Simulation summary

* ZrHf<sub>3</sub>N<sub>2</sub> (space group C2/m): r²SCAN shear modulus 99 GPa, Young's modulus 251 GPa
* MnSnI4 (space group P2/c): r²SCAN+U+rVV10 shear modulus 8 GPa, Young's modulus 21 GPa
* GaSiSe (space group R-3m): r²SCAN shear modulus 20 GPa, Young's modulus 48 GPa
* W<sub>3</sub>Bi<sub>17</sub>O<sub>34</sub> (space group P1): r²SCAN shear modulus 28 GPa, Young's modulus 71 GPa
* Lu<sub>5</sub>C<sub>2</sub>Cl<sub>9</sub> (space group P-1): r²SCAN shear modulus 18 GPa, Young's modulus 46 GPa
* InSbTe<sub>4</sub> (space group C2/m): r²SCAN+rVV10 shear modulus 14 GPa, Young's modulus 38 GPa
* SnIn<sub>6</sub>Pt<sub>2</sub>Ce (space group I4/mmm): r²SCAN+rVV10 shear modulus 39 GPa, Young's modulus 102 GPa
* Rh<sub>3</sub>Ni<sub>3</sub>Zr<sub>2</sub> (space group Pmmm): r²SCAN shear modulus 101 GPa, Young's modulus 259 GPa